At the binary-encounter-Bethe (BEB) theory on Hartree-Fock orbitals with an ωB97M-V threshold level, gaseous TeH(NEtMe) (name: (ethylmethylamido)hydridotellurium) (remark: not checked against measurements) shows a peak total electron-impact ionization cross section of 15.6 Å² and an electron energy at the peak of the ionization cross section of 68 eV.
At the binary-encounter-Bethe (BEB) theory on Hartree-Fock orbitals with an ωB97M-V threshold level, gaseous CF2=CFCH=CH2 (name: 1,1,2-trifluoro-1,3-butadiene) shows a peak total electron-impact ionization cross section of 10.1 Å².
At the binary-encounter-Bethe (BEB) theory on Hartree-Fock orbitals with an ωB97M-V threshold level, gaseous SiI4 (name: silicon tetraiodide) (remark: not checked against measurements) shows a peak total electron-impact ionization cross section of 23.4 Å² and an electron energy at the peak of the ionization cross section of 54 eV.
According to binary-encounter-Bethe (BEB) theory on Hartree-Fock orbitals with an ωB97M-V threshold, gaseous P(NH2)2 (name: diamidophosphorus) (remark: not checked against measurements) has a peak total electron-impact ionization cross section of 8.83 Å² and an electron energy at the peak of the ionization cross section of 70 eV.
According to binary-encounter-Bethe (BEB) theory on Hartree-Fock orbitals with an ωB97M-V threshold, gaseous SeF5 (name: selenium pentafluoride) (remark: not checked against measurements) has a peak total electron-impact ionization cross section of 7.20 Å² and an electron energy at the peak of the ionization cross section of 125 eV.
According to binary-encounter-Bethe (BEB) theory on Hartree-Fock orbitals with an ωB97M-V threshold, gaseous Ti(vinyl)Cl3 (name: trichloro(vinyl)titanium) (remark: not checked against measurements; Hartree-Fock's electronic state may differ from DFT's) has a peak total electron-impact ionization cross section of 16.3 Å² and an electron energy at the peak of the ionization cross section of 74 eV.
According to binary-encounter-Bethe (BEB) theory on Hartree-Fock orbitals with an ωB97M-V threshold, gaseous MoEtCl4 (name: tetrachloro(ethyl)molybdenum) (remark: not checked against measurements; Hartree-Fock's electronic state may differ from DFT's) has a peak total electron-impact ionization cross section of 21.4 Å² and an electron energy at the peak of the ionization cross section of 74 eV.
At the binary-encounter-Bethe (BEB) theory on Hartree-Fock orbitals with an ωB97M-V threshold level, gaseous MoCl5(SMe) (name: pentachloro(methanethiolato)molybdenum) (remark: not checked against measurements; its ionization threshold is unsure; Hartree-Fock's electronic state may differ from DFT's; spin-contaminated) shows a peak total electron-impact ionization cross section of 25.1 Å² and an electron energy at the peak of the ionization cross section of 72 eV.